| compound | space group | theory | result | observed |
|---|---|---|---|---|
| cubic yttrium hexaboride | Pm3̄m | DFT-r2SCAN | density ρ 3.73 g/cm3; formation energy with respect to competing phases 13 meV atom⁻¹; E_coh 6.36 eV per atom; electronic density of states at the Fermi level N(EF) 0.11 per eV per atom | density 3.72 g/cm³ (cubic, theoretical density) |
| monoclinic Ca1 Hf2 Mn1 Se6 | C2/m | DFT-r2SCAN | density ρ 5.84 g/cm3; formation energy with respect to competing phases 30 meV atom⁻¹; E_coh 4.88 eV per atom | - |
| hexagonal La2 Ni2 Te5 | P6₃/mmc | r2SCAN+rVV10 | density ρ 6.82 g/cm3; formation energy with respect to competing phases 341 meV atom⁻¹; E_coh 4.22 eV per atom; electronic density of states at the Fermi level N(EF) 0.37 per eV per atom | - |
| rhombohedral As2 Pd3 S6 | R3 | rev-vdW-DF2 | density ρ 4.68 g/cm3; formation energy with respect to competing phases 46 meV atom⁻¹ | - |
| monoclinic Cu2 Ni1 O3 | P2/c | r2SCAN+U | density ρ 6.47 g/cm3; formation energy with respect to competing phases 39 meV atom⁻¹ | - |
| Ga3Se4 | Pnma | r2SCAN+rVV10 | density ρ 4.88 g/cm3; formation energy with respect to competing phases 19 meV atom⁻¹; E_coh 3.51 eV per atom | - |
| hcp rhenium | - | DFT-r2SCAN | density ρ 21.04 g/cm3; E_coh 7.54 eV per atom; electronic density of states at the Fermi level N(EF) 0.713 per eV per atom | density 21.04 g/cm³ (hexagonal, 293 K), cohesive energy 769.9 kJ/mol, or 7.979 eV per atom (atomisation enthalpy at 298 K) |
| triclinic Ga2 Nb1 O5 | P1 | DFT-r2SCAN | density ρ 5.51 g/cm3; formation energy with respect to competing phases 25 meV atom⁻¹; E_coh 5.63 eV per atom | - |
| tetragonal Cd1 Ge2 Tb2 | P4/mbm | DFT-r2SCAN | density ρ 8.53 g/cm3; formation energy with respect to competing phases -43 meV atom⁻¹; electronic density of states at the Fermi level N(EF) 0.28 per eV per atom | - |
| LaMn2SnBi5 | P21/m | r2SCAN+rVV10 | density ρ 9.11 g/cm3; formation energy with respect to competing phases 39 meV atom⁻¹; E_coh 3.33 eV per atom; electronic density of states at the Fermi level N(EF) 0.43 per eV per atom | - |
| monoclinic Al1 Ge1 N3 Zn1 | P2₁ | DFT-r2SCAN | density ρ 5.20 g/cm3; formation energy with respect to competing phases 4 meV atom⁻¹; E_coh 4.65 eV per atom | - |
| ZrAg3Si | C2/m | DFT-r2SCAN | density ρ 8.41 g/cm3; formation energy with respect to competing phases 25 meV atom⁻¹; E_coh 4.16 eV per atom; electronic density of states at the Fermi level N(EF) 0.27 per eV per atom | - |
| CsBiMnCl6 | P312 | r2SCAN+U+rVV10 | density ρ 3.28 g/cm3; formation energy with respect to competing phases 38 meV atom⁻¹ | - |
| Zn6TeSe4O5(TeO3) | P21 | r2SCAN+rVV10 | density ρ 5.10 g/cm3; formation energy with respect to competing phases 79 meV atom⁻¹; E_coh 3.54 eV per atom | - |
| orthorhombic Cs2 Pt4 Zn3 | Ibam | DFT-r2SCAN | density ρ 9.54 g/cm3; formation energy with respect to competing phases 388 meV atom⁻¹; E_coh 3.23 eV per atom; electronic density of states at the Fermi level N(EF) 0.27 per eV per atom | - |
| hexagonal Be1 Mg2 O3 | P6̄2m | DFT-r2SCAN | density ρ 3.19 g/cm3; formation energy with respect to competing phases 283 meV atom⁻¹; E_coh 5.32 eV per atom | - |